DFT results

We ran r2SCAN shifted to the HSE06 gap on ordered LiTa0.25Nb0.75O3 [R3] and found that its refractive index n (λ → ∞) is 2.15, its high-frequency dielectric constant ε_∞ is 4.62, its n at 589 nm is 2.21, its birefringence in the long-wavelength limit is 0.075, its birefringence value (Δn) at λ = 589 nm is 0.082 and its Abbe coefficient is 27.

When cryolite-type CuF6Na3 [P2_1/c] is calculated with r2SCAN shifted to the HSE06 gap, the refractive index n (λ → ∞) is 1.50, the high-frequency dielectric constant ε_∞ is 2.25, the n at 589 nm is 1.53, the birefringence in the long-wavelength limit is 0.006, the birefringence value (Δn) at λ = 589 nm is 0.007 and the Abbe coefficient is 22.

When C10H22Cl2N2O4 [P-1] is calculated with r2SCAN+rVV10 shifted to the HSE06 gap, the refractive index n (λ → ∞) is 1.57, the high-frequency dielectric constant ε_∞ is 2.47, the n at 589 nm is 1.59, the birefringence in the long-wavelength limit is 0.140, the birefringence value (Δn) at λ = 589 nm is 0.148 and the Abbe coefficient is 62.

We ran r2SCAN shifted to the HSE06 gap on the lithium copper fluoride LiCuF5 [C2/c] and found that its refractive index n (λ → ∞) is 2.25, its high-frequency dielectric constant ε_∞ is 5.08, its n at 589 nm is 3.24, its birefringence in the long-wavelength limit is 0.996, its birefringence value (Δn) at λ = 589 nm is 2.804 and its absorption threshold for vertical transitions at α = 1 μm⁻¹ is 2.32 eV.

When ordered SrTe0.75S0.25 [P2/c] is calculated with r2SCAN+rVV10 shifted to the HSE06 gap, the refractive index n (λ → ∞) is 2.29, the high-frequency dielectric constant ε_∞ is 5.22, the n at 589 nm is 2.44, the birefringence in the long-wavelength limit is 0.004, the birefringence value (Δn) at λ = 589 nm is 0.003 and the absorption threshold for vertical transitions at α = 1 μm⁻¹ is 3.17 eV.

When the strontium chromium nitride Sr5CrN5 [C2/m] is calculated with r2SCAN shifted to the HSE06 gap, the refractive index n (λ → ∞) is 3.02, the high-frequency dielectric constant ε_∞ is 9.11, the n at 589 nm is 2.51, the birefringence in the long-wavelength limit is 0.736, the birefringence value (Δn) at λ = 589 nm is 0.642 and the absorption threshold for vertical transitions at α = 1 μm⁻¹ is 0.77 eV.

We ran r2SCAN shifted to the HSE06 gap on the bismuth scandium oxide BiScO4 [P2/c] and found that its refractive index n (λ → ∞) is 2.21, its high-frequency dielectric constant ε_∞ is 4.91, its n at 589 nm is 2.34, its birefringence in the long-wavelength limit is 0.103, its birefringence value (Δn) at λ = 589 nm is 0.137 and its absorption threshold for vertical transitions at α = 1 μm⁻¹ is 2.81 eV.

When RbCrSnSe4 [Pm] is calculated with r2SCAN+rVV10 shifted to the HSE06 gap, the refractive index n (λ → ∞) is 2.67, the high-frequency dielectric constant ε_∞ is 7.12, the n at 589 nm is 2.98, the birefringence in the long-wavelength limit is 0.396, the birefringence value (Δn) at λ = 589 nm is 0.479 and the absorption threshold for vertical transitions at α = 1 μm⁻¹ is 1.58 eV.

When Tb2Ge2O7 [P41212] is calculated with r2SCAN shifted to the HSE06 gap, the refractive index n (λ → ∞) is 1.82, the high-frequency dielectric constant ε_∞ is 3.32, the n at 589 nm is 1.84, the birefringence in the long-wavelength limit is 0.019, the birefringence value (Δn) at λ = 589 nm is 0.020 and the Abbe coefficient is 52.

We ran r2SCAN+rVV10 shifted to the HSE06 gap on Suzuki-type Br8MgNa6 and found that its refractive index n (λ → ∞) is 1.70, its high-frequency dielectric constant ε_∞ is 2.88, its n at 589 nm is 1.72, its Abbe coefficient is 37, its absorption threshold for vertical transitions at α = 1 μm⁻¹ is 5.55 eV and its calculated optical absorption onset relative to E_g is 0.01 eV.

When N2Se3Tb4 [C2/m] is calculated with r2SCAN shifted to the HSE06 gap, the refractive index n (λ → ∞) is 2.50, the high-frequency dielectric constant ε_∞ is 6.25, the n at 589 nm is 2.67, the birefringence in the long-wavelength limit is 0.081, the birefringence value (Δn) at λ = 589 nm is 0.121 and the absorption threshold for vertical transitions at α = 1 μm⁻¹ is 2.90 eV.

We ran r2SCAN+rVV10 shifted to the HSE06 gap on BaGeMgS4 [P2_1/m] and found that its refractive index n (λ → ∞) is 2.23, its high-frequency dielectric constant ε_∞ is 4.98, its n at 589 nm is 2.32, its birefringence in the long-wavelength limit is 0.082, its birefringence value (Δn) at λ = 589 nm is 0.086 and its Abbe coefficient is 19.

When Br2CsISn perovskite [P4/mmm] is calculated with r2SCAN+rVV10 shifted to the HSE06 gap, the refractive index n (λ → ∞) is 2.71, the high-frequency dielectric constant ε_∞ is 7.36, the n at 589 nm is 2.73, the birefringence in the long-wavelength limit is 0.561, the birefringence value (Δn) at λ = 589 nm is 0.135 and the absorption threshold for vertical transitions at α = 1 μm⁻¹ is 0.60 eV.

We ran r2SCAN+rVV10 shifted to the HSE06 gap on the cadmium zinc bromide Cd5ZnBr12 [C2/m] and found that its refractive index n (λ → ∞) is 2.00, its high-frequency dielectric constant ε_∞ is 4.02, its n at 589 nm is 2.06, its birefringence in the long-wavelength limit is 0.034, its birefringence value (Δn) at λ = 589 nm is 0.036 and its Abbe coefficient is 26.

When the lead iron bromide PbFeBr5 [C2/c] is calculated with r2SCAN+U+rVV10 shifted to the HSE06 gap, the refractive index n (λ → ∞) is 2.09, the high-frequency dielectric constant ε_∞ is 4.38, the n at 589 nm is 2.29, the birefringence in the long-wavelength limit is 0.120, the birefringence value (Δn) at λ = 589 nm is 0.140 and the absorption threshold for vertical transitions at α = 1 μm⁻¹ is 1.77 eV.

When the potassium sodium indium antimonide K2NaInSb2 [Cmce] is calculated with r2SCAN+rVV10 shifted to the HSE06 gap, the refractive index n (λ → ∞) is 2.92, the high-frequency dielectric constant ε_∞ is 8.51, the n at 589 nm is 3.85, the birefringence in the long-wavelength limit is 0.208, the birefringence value (Δn) at λ = 589 nm is 0.491 and the absorption threshold for vertical transitions at α = 1 μm⁻¹ is 1.40 eV.

When Cu2HgCl4 [P-42m] is calculated with r2SCAN shifted to the HSE06 gap, the refractive index n (λ → ∞) is 2.21, the high-frequency dielectric constant ε_∞ is 4.86, the n at 589 nm is 2.42, the birefringence in the long-wavelength limit is 0.164, the birefringence value (Δn) at λ = 589 nm is 0.480 and the absorption threshold for vertical transitions at α = 1 μm⁻¹ is 1.48 eV.

When the thallium barium dysprosium sulfide TlBa2DyS5 [Cmc2_1] is calculated with r2SCAN+rVV10 shifted to the HSE06 gap, the refractive index n (λ → ∞) is 2.48, the high-frequency dielectric constant ε_∞ is 6.14, the n at 589 nm is 2.72, the birefringence in the long-wavelength limit is 0.123, the birefringence value (Δn) at λ = 589 nm is 0.274 and the absorption threshold for vertical transitions at α = 1 μm⁻¹ is 1.73 eV.

When C8H10BLiO10 [P-1] is calculated with r2SCAN+rVV10 shifted to the HSE06 gap, the refractive index n (λ → ∞) is 1.55, the high-frequency dielectric constant ε_∞ is 2.39, the n at 589 nm is 1.56, the birefringence in the long-wavelength limit is 0.185, the birefringence value (Δn) at λ = 589 nm is 0.196 and the Abbe coefficient is 56.

We ran r2SCAN+U shifted to the HSE06 gap on the sodium nickel palladium fluoride Na2NiPdF8 [Cmmm] and found that its refractive index n (λ → ∞) is 1.63, its high-frequency dielectric constant ε_∞ is 2.65, its n at 589 nm is 1.68, its birefringence in the long-wavelength limit is 0.103, its birefringence value (Δn) at λ = 589 nm is 0.117 and its absorption threshold for vertical transitions at α = 1 μm⁻¹ is 2.56 eV.

We ran r2SCAN shifted to the HSE06 gap on Bi2Mo3O12 (dibismuth trimolybdenum dodecaoxide) [P2_1/c] and found that its refractive index n (λ → ∞) is 2.30, its high-frequency dielectric constant ε_∞ is 5.30, its n at 589 nm is 2.40, its birefringence in the long-wavelength limit is 0.115, its birefringence value (Δn) at λ = 589 nm is 0.145 and its Abbe coefficient is 17.

We ran r2SCAN+U shifted to the HSE06 gap on ClCr3O12Sr5 [P6_3] and found that its refractive index n (λ → ∞) is 1.90, its high-frequency dielectric constant ε_∞ is 3.62, its n at 589 nm is 1.98, its birefringence in the long-wavelength limit is 0.008, its birefringence value (Δn) at λ = 589 nm is 0.012 and its absorption threshold for vertical transitions at α = 1 μm⁻¹ is 2.31 eV.

When Lu2O2Po [I4/mmm] is calculated with r2SCAN shifted to the HSE06 gap, the refractive index n (λ → ∞) is 2.78, the high-frequency dielectric constant ε_∞ is 7.74, the n at 589 nm is 3.23, the birefringence in the long-wavelength limit is 0.413, the birefringence value (Δn) at λ = 589 nm is 0.859 and the absorption threshold for vertical transitions at α = 1 μm⁻¹ is 2.18 eV.

We ran r2SCAN+rVV10 shifted to the HSE06 gap on Br7Rh3Te [P3m1] and found that its refractive index n (λ → ∞) is 2.68, its high-frequency dielectric constant ε_∞ is 7.20, its n at 589 nm is 3.19, its birefringence in the long-wavelength limit is 0.217, its birefringence value (Δn) at λ = 589 nm is 0.232 and its absorption threshold for vertical transitions at α = 1 μm⁻¹ is 2.19 eV.